Computed values

With PBE, we obtain for GeSiO4 in C2 a mean electron mass of 0.63 m_e.
Calculations on a neutral P vacancy in Al2AsP in P-4m2 (64-atom cell, from the pure elements) with MACE-MPA-0+D3(BJ) (machine-learned potential) yield a defect formation energy of 3.64 eV.
With optB88-vdW, we obtain for a neutral Ge vacancy (site 3 of 3) in SiGe7 in R3m (under +1.6% of biaxial strain in the (111) plane, 32-atom cell, Si-rich) (remark: doubtful: it includes the strain energy of another functional's geometry) a defect formation energy of 2.50 eV.
Calculations on ScAlN2 in P4/mmm with PBE yield a theoretical band gap of 0.75 eV.